First-principles data

| Crystal | Space group | System | Method | Magnetization M [μ_B/atom] |
|---|---|---|---|---|
| Pu3Pb | P4mm, tetragonal | - | rMS-RPBEl | 0.00 |
| calcite-type MnCO3 | - | - | r²SCAN | 0.00 |
| Co2Ag2Cu3 | I4mm, tetragonal | - | GGA-PBEsol | 0.47 |
| Nb2Co7 | C2/m, monoclinic | (100) plane strained biaxially by +1.6%, remaining dimensions unchanged | GGA-PBEsol | 0.68 |